Calculated properties

| Compound | Symmetry | Case | Functional | Result |
|---|---|---|---|---|
| CaHfAu4 | P4/mmm | - | DFT (r2SCAN) | λ at the reflectance dip 530 nm; R at the reflectance dip 38 % |
| PaMn2Tl3S6 | C2/m, monoclinic | - | DFT (r2SCAN) | cell volume per atom 23.8 A^3/atom |
| Sc3SiC3 | Cmcm, orthorhombic | - | DFT (r2SCAN) | bulk modulus B_0 149 GPa |
| CsCl-type RbBr | Pm-3m | - | r2SCAN+rVV10 | average Bader volume per Rb atom 27.5 Å³; average Bader volume per Br atom 40.2 Å³ |
| C10H12Br4Cl2CuN2O | P-1, triclinic | - | r2SCAN+rVV10 | Cu magnetic moment 0.51 Bohr magnetons |
| Au5Ca3 | P-62m, hexagonal | - | DFT (r2SCAN) | product of resistivity and electron mean free path along the least favourable axis 20.6 ×10⁻¹⁶ Ω m² |
| Fe7P4 | P-6m2 | - | DFT (r2SCAN) | total magnetic moment per atom 0.00 μB/atom |
| PuY3Na4Se8 | R-3m, rhombohedral | - | r2SCAN+rVV10 | number of electrons in occupied 4d states per Y atom 1.8; number of electrons in occupied 6d states per Pu atom 2.1; number of electrons in occupied 5f states per Pu atom 5.3; occupied Pu 5f band center relative to the valence band maximum -0.56 eV; number of electrons in occupied 4p states per Se atom 4.8; occupied Se 4p band center relative to the valence band maximum -2.49 eV |
| Li4K2SbP | Pmm2, orthorhombic | - | DFT (r2SCAN) | effective mass of electrons along the crystallographic b axis 0.25 mₑ; electron effective mass m_e* along the c direction 0.36 mₑ; m_e*[100] 0.47 mₑ |
| AuNaP2 | C2/c, monoclinic | - | DFT (r2SCAN) | average Bader volume per Na atom 9.4 Å³; average Bader volume per Au atom 27.6 Å³; average Bader volume per P atom 22.1 Å³ |
| CaIr2Ga3 | Cmcm | - | DFT (r2SCAN) | product of resistivity and electron mean free path along the least favourable axis 22.1 ×10⁻¹⁶ Ω m² |
| C6S4I4 | P-1 | - | r2SCAN+rVV10 | nearest-neighbour spacing d(C–C) 1.34 Å; shortest C–S distance 1.74 Å; shortest C–I distance 2.07 Å |
| NpSr2KCl8 | Pmmm, orthorhombic | - | r2SCAN+rVV10 | energy above the hull (EAH) 45 meV/atom; cohesive energy 4.35 eV/atom; ρ 3.63 g cm⁻³; formation energy with SOC -2.633 eV/atom |
| Sn2FeSc6 | P-62m, hexagonal | - | DFT (r2SCAN) | bare conduction-electron plasma energy E_p 1.71 eV; minimum principal-axis bare plasma energy ħω_p,min 0.91 eV; position of the lowest plasmon resonance 13.99 eV; total solar absorptance of an opaque surface 48 %; T_lum (film thickness 10 nm) 32 %; hyperbolic bandwidth 0.00 eV |
| Cu2TlICl2 | P21/m, monoclinic | - | r2SCAN+rVV10 | cell volume per atom 24.5 A^3/atom |
| BiAlMg6 | Amm2, orthorhombic | - | DFT (r2SCAN) | Fermi-level density of states g(E_F) in the presence of SOC 0.34 per eV per atom |
| SnRbBrCl2 | P21/m, monoclinic | - | r2SCAN+rVV10 | Cl quadrupolar coupling constant C_Q (absolute value) 23.9 MHz; max. NQR freq. (Cl) 11.9 MHz |
| Ti3Cu4Sn4 | Immm | - | hybrid DFT (HSE06) | computed E_gap 0.00 eV |
| Zn3TlRb4F12 | Im-3m, cubic | - | DFT (r2SCAN) | electron DOS mass m_de 6.2 mₑ; effective density of states at the conduction band edge at 300 K 3.9e+20 per cm³; energy separation to the next conduction band of the same spin 4.01 eV; hole eff. mass 3.2 mₑ; effective hole mass for density of states calculations 6.9 mₑ; effective DOS N_v (T = 300 K) 4.5e+20 per cm³ |
| SnHf3O8 | P2, monoclinic | - | r2SCAN shifted to the HSE06 gap | optical absorption edge at 1 μm⁻¹ (direct transitions only) 5.79 eV; computed absorption threshold measured from the band-gap energy 0.28 eV; optical absorption edge at 10 μm⁻¹ (direct transitions only) 6.13 eV; absorption coefficient at 589 nm from direct transitions 0.00 per μm; η_max of an ideal 0.5 μm thick solar cell (direct transitions only) 0.0 % |
| Sn4ZnSb5 | R3m, rhombohedral | recoil-free γ-ray resonance absorption by tin-119 | r2SCAN+rVV10 | mean isomer shift δ with respect to CaSnO3 or SnO2 2.42 mm/s |
| Mo3WTe4Se4 | P3m1, trigonal | - | r2SCAN+rVV10 | number of electrons in occupied 5p states per Te atom 4.0; occupied Te 5p band center relative to the valence band maximum -3.13 eV; number of electrons in occupied 4p states per Se atom 4.2; occupied Se 4p band center relative to the valence band maximum -3.80 eV |
| AlAu4AgMg2 | R-3m, rhombohedral | - | DFT (r2SCAN) | V_zz(Al) -0.73 ×10²¹ V/m²; aluminum electric field gradient (EFG) asymmetry parameter 0.00; Al quadrupolar coupling constant C_Q (absolute value) 2.57 MHz; max. NQR freq. (Al) 0.771 MHz |
| C15H12ClN5O | P21, monoclinic | - | r2SCAN+rVV10 | Cl quadrupolar coupling constant C_Q (absolute value) 68.7 MHz; max. NQR freq. (Cl) 34.5 MHz |
| Be(NH3)2F2 | P21/c | - | r2SCAN+rVV10 | energy above the hull (EAH) 0.0 meV/atom; cohesive energy 3.94 eV/atom; ρ 1.66 g cm⁻³ |
| MnMgY2O6 | P21/c, monoclinic | - | r2SCAN+U | valence band edge splitting ΔE_v between spin channels 0.02 eV; opposite-spin CBM relative to the overall CBM 0.68 eV |
| Sn2AgTeSe3 | R-3m, rhombohedral | - | r2SCAN+rVV10 | cell volume per atom 27.6 A^3/atom |
| Cr2VSi | P42/mmc, tetragonal | - | DFT (r2SCAN) | CIE 1976 lightness 83; a* coordinate in CIELAB color space 1; b* (CIELAB color) 0.00; C* 1 |
| AgPdLa2 | Amm2, orthorhombic | - | DFT (r2SCAN) | electronic density of states at the Fermi level N(E_F) 0.98 per eV per atom |
| NH4CN7 | P21, monoclinic | - | r2SCAN+rVV10 | number of electrons in occupied 2p states per C atom 2.0; occupied C 2p band center relative to the valence band maximum -5.84 eV; number of electrons in occupied 1s states per H atom 0.5; occupied H 1s band center relative to the valence band maximum -7.43 eV; number of electrons in occupied 2p states per N atom 3.2; occupied N 2p band center relative to the valence band maximum -4.71 eV |
| Ga6Ca2Sr | P6/mmm, hexagonal | - | DFT (r2SCAN) | bulk modulus B_0 50 GPa |
| Zn2BaAs2 | Fddd, orthorhombic | - | r2SCAN+rVV10 | average Bader volume per Ba atom 28.2 Å³; average Bader volume per Zn atom 15.5 Å³; average Bader volume per As atom 30.2 Å³ |